- monoclinic In5ScN6 [Cm]: GFN1-xTB (tight binding) Hill shear modulus 30.41 GPa, Young's modulus (Voigt–Reuss–Hill average) 80.44 GPa